Calculated properties

MnFe2PtPd2 [No. 12], at the lattice parameters of MnFe2PtNi2 by DFT (LDA) => net magnetization 1.4 Bohr magnetons per atom
Fe7Ni [No. 10] by DFT (PBEsol) => net magnetization 2.1 Bohr magnetons per atom
In2CuTiS4 [No. 38], at the lattice parameters of In2CuMnS4 by DFT (LDA) => net magnetization 0.0 Bohr magnetons per atom
RuCrSb2 [No. 26] by DFT (r2SCAN) => net magnetization 0.8 Bohr magnetons per atom
Mg4NiSTe4 [No. 82] by AM05 => net magnetization 0.2 Bohr magnetons per atom
MnI3 [P63/mcm], spins parallel by r2SCAN+rVV10 => net magnetization 1.0 Bohr magnetons per atom
Mn3Co3Ni2 [Immm], +3% biaxial strain in the (100) plane, other dimensions held by DFT (PBEsol) => net magnetization 1.7 Bohr magnetons per atom
SrMnZn3 [Pm-3m] by DFT (r2SCAN) (remark: not the ground state) => net magnetization 0.0 Bohr magnetons per atom
Fe5Co2Ni5 [C2/m] by r2SCAN+rVV10 => net magnetization 1.8 Bohr magnetons per atom
UIr2Ge2 [No. 139], (001) biaxial strain, ε = +1% by PBEsol+SOC (remark: not the ground state; doubtful) => net magnetization 0.3 Bohr magnetons per atom
MnAlSbS [No. 160] by DFT (r2SCAN) (remark: not the ground state) => net magnetization 1.2 Bohr magnetons per atom
MgTaCo2 [Fm-3m], on the lattice of MgZrCo2 by LAK => net magnetization 0.3 Bohr magnetons per atom
CoNi7 [Fm-3m] by r2SCAN+rVV10 => net magnetization 0.9 Bohr magnetons per atom
β-LiVPO5 by DFT (LDA) => net magnetization 0.1 Bohr magnetons per atom
BaCo2Ge [P63/mmc], at 6 GPa by DFT (r2SCAN) (remark: doubtful) => net magnetization 0.8 Bohr magnetons per atom
Ta5WCo6 [No. 71], at the lattice parameters of Ta5WMo6 by r2SCAN+rVV10 => net magnetization 1.0 Bohr magnetons per atom